## rhombohedral ordered Cd0.5Zn0.5S (R3m), (11-20) face, thickness t = 4.0 Å
HSE06@PBE results
electron affinity χ: 3.46 eV

## monoclinic WTeSe (Pm), nanosheet, 1L
r2SCAN+rVV10 results
remark: doubtful
electron affinity χ: 4.79 eV